Q: What does phonons at Γ and the response to a field (r2SCAN) give for beta-PtO2 (space group Pnnm) (temperature: 600, bands: hse06, carriers: electrons, doping: 21)?
A: The static permittivity, as AMSET was given it is 15.1 and the polar phonon's effective energy is 64 meV.

Task: estimate the phonons at Γ and the response to a field (r2SCAN+rVV10) result for Cu2SiTe3 (space group Cmc21) (temperature: 600, bands: hse06, carriers: holes, doping: 19).
Answer: static permittivity, as AMSET was given it 13.6 and polar phonon's effective energy 30 meV

Q: What does phonons at Γ and the response to a field (r2SCAN+rVV10) give for ZnSb₂ (space group P2₁/c) (temperature: 300, bands: hse06, carriers: holes, doping: 19)?
A: The static permittivity, as AMSET was given it is 14.9 and the polar phonon's effective energy is 17 meV.

Q: What does phonons at Γ and the response to a field (r2SCAN) give for Rh₇As₅Se₁₁ (space group R3) (temperature: 600, bands: hse06, carriers: electrons, doping: 19)?
A: The static permittivity, as AMSET was given it is 21.6 and the polar phonon's effective energy is 27 meV.

Task: estimate the phonons at Γ and the response to a field (r2SCAN) result for CuZn₂Au₃Si₂Te₈ (space group P4̄).
Answer: static permittivity, as AMSET was given it 16.6 and polar phonon's effective energy 12 meV

Q: What does phonons at Γ and the response to a field (r2SCAN+rVV10) give for Sb₂Te₃ (space group C2/m) (temperature: 600, carriers: electrons, doping: 19)?
A: The static permittivity, as AMSET was given it is 81.0 and the polar phonon's effective energy is 15 meV.

Q: What does phonons at Γ and the response to a field (r2SCAN) give for GaSnSbO6 (space group P42nm) (temperature: 300, bands: hse06, carriers: electrons, doping: 19)?
A: The static permittivity, as AMSET was given it is 11.7 and the polar phonon's effective energy is 69 meV.

Q: What does phonons at Γ and the response to a field (r2SCAN+rVV10) give for Sb₂Se₃ (space group C2/m) (temperature: 600, bands: hse06, carriers: electrons, doping: 19)?
A: The static permittivity, as AMSET was given it is 75.6 and the polar phonon's effective energy is 19 meV.

Q: What does phonons at Γ and the response to a field (r2SCAN) give for Ce₂CdN₂Se₂ (space group P4₂/nmc)?
A: The static permittivity, as AMSET was given it is 34.2 and the polar phonon's effective energy is 35 meV.

Q: What does phonons at Γ and the response to a field (r2SCAN+rVV10) give for MgSb₂ (space group I4₁22) (temperature: 300, bands: hse06, carriers: holes, doping: 19)?
A: The static permittivity, as AMSET was given it is 17.7 and the polar phonon's effective energy is 18 meV.

Task: estimate the phonons at Γ and the response to a field (r2SCAN+rVV10) result for CdAsP (space group I2₁2₁2₁) (temperature: 600, bands: hse06, carriers: electrons, doping: 19).
Answer: static permittivity, as AMSET was given it 15.4 and polar phonon's effective energy 16 meV

Q: What does phonons at Γ and the response to a field (r2SCAN+D4) give for Lu₂GeI₂ (space group R3̄m) (temperature: 900, bands: hse06, carriers: electrons, doping: 19)?
A: The static permittivity, as AMSET was given it is 17.8 and the polar phonon's effective energy is 21 meV.